First-principles data

Crystal	Symmetry	System	Functional	Remark	Result
La6PtSe5	C2/m	(010) slab, 19.1 Å film	HSE06 hybrid DFT	doubtful: this k-mesh is coarse for a metal	work function 2.48 eV
CaCu2Zn2	I4/mmm	neutral Zn vacancy (5-fold site), 30-atom cell	r2SCAN meta-GGA	-	N(E) within ~0.4 eV of E_F 0.413 states/eV per atom
NiAs-type PtSn	-	-	OFR2	-	N(E) within ~0.4 eV of E_F 0.363 states/eV per atom
HfZr3Se8	R-3m	neutral interstitial Li atom, 24-atom cell, from the pure elements	optB88-vdW	doubtful: it includes the strain energy of another functional's geometry	E_form -1.85 eV
Cs2MnF5	P4/mmm	substitutional Zn on the Mn site, 1 in 4	r2SCAN meta-GGA	not the ground state; doubtful	computed largest energy gap near the Fermi level 0.877 eV
zirconium monosulfide	P4/nmm	substitutional Ag on the Zr site, 1 in 16	DFT (PBEsol)	-	energy of substitution 2.40 eV
V2FeGa	Ama2	neutral vanadium antisite on the Ga site, 32-atom cell	r2SCAN meta-GGA	-	mean radial displacement of the defect's first coordination shell (positive outward) -0.009 Å; max. displacement of host atoms 0.042 Å
PtSeTe	P-3m1	-	rev-vdW-DF2	-	lattice parameter a 3.941 Å; c 10.19 Å; density ρ 9.732 g/cm³; average nearest-neighbor distance 2.625 Å; average spacing between adjacent layers 10.19 Å